DFT results

Crystal  Symmetry  System  Theory  Remark  Axial ⁹¹Zr hyperfine coupling b (A∥ = a + 2b) [MHz]
hafnium zirconium oxide (HfZrO$_4$)  Pc, No. 7  Si–Al defect pair (Si$_{\mathrm{Hf}}$–Al$_{\mathrm{Zr}}$), polar orthorhombic phase, Hf and Zr in alternate (001) planes, charge 0, spin 1/2, about C1 symmetry, nucleus: Zr with 7 O at 2.03 to 2.33 Å, 3.58 Å from the atom with the most spin  DFT-HSE06  a lower, rearranged state exists; the isotropic part lacks core polarization  -0.23
baddeleyite (ZrO$_2$)  -  F–Ca defect pair (F$_{\mathrm{O}}$–Ca$_{\mathrm{Zr}}$), charge 0, spin 1/2, on the O site with 3 Zr at a mean 2.09 Å, about C1 symmetry, nucleus: Zr with 7 O at 1.99 to 2.35 Å, 2.14 Å from the atom with the most spin  PBEsol on HSE06 geometries  this charge is never the stable one; the isotropic part lacks core polarization  -2.65